DFT results

CdI2-type HfS<sub>2</sub> / GLLB-SC / conduction-band effective mass: 0.62 m₀
Ca<sub>3</sub>VO<sub>4</sub> (space group Pm-3m, no. 221) / GGA-PBEsol (remark: doubtful) / conduction-band effective mass: 1.59 m₀
Mg<sub>4</sub>ScNbO<sub>8</sub> (space group I-4, no. 82) / LDA / conduction-band effective mass: 0.55 m₀
Al<sub>4</sub>B<sub>3</sub>P<sub>7</sub> (space group Cm, no. 8) / PBEsol+D3(BJ) (remark: doubtful) / conduction-band effective mass: 0.35 m₀